{"formula": "Co5IrNi3", "sg": "P31m, no. 157", "xc": "PBEsol", "energy of mixing from Ir2Ni and Co2Ni in the P-3m1 structure [meV/atom]": 14.41, "Poisson's ratio (Hill average)": 0.277, "longitudinal speed of sound in a polycrystal [km/s]": 6.027, "transverse speed of sound in a polycrystal [km/s]": 3.348, "elastic Debye temperature [K]": 501.1}